{"compound": "cyclo[C(CC)CHCHCCHCH]_ads → cyclo[C(CC)CCHCCHCH]_ads + H_ads at the ruthenium (101̄1) surface", "method": "harmonic transition-state theory on optB88-vdW//rev-vdW-DF2", "remark": "the same calculation in rev-vdW-DF2 missed its lab check on barriers", "log10 of the forward rate constant in s⁻¹ at 200 °C": 5.8, "log10 of the forward rate constant in s⁻¹ at 300 °C": 7.1, "log10 of the forward rate constant in s⁻¹ at 400 °C": 8.1, "base-10 logarithm of the per-site reverse rate constant in s⁻¹ at 300 °C and unit coverages": 7.6}